Calculations on Ni₄Pd₄PtFe₃ (space group Pmm2) ([100], [010] shear strain component = +0.75%) with EAM (force field) yield a strain energy per atom of 0.165 meV atom⁻¹ and a shear stress σs of 0.551 GPa.